Computed values

Calculations on Li$_{4}$Ca$_{2}$MgSi$_{2}$N$_{6}$ [C2/m, No. 12] with PET-MAD corrected by r2SCAN, by classical dynamics yield an Arrhenius activation energy of lithium diffusivity with 2% of lithium sites unoccupied from MD simulations using a DFT-corrected machine-learning potential of 0.28 eV.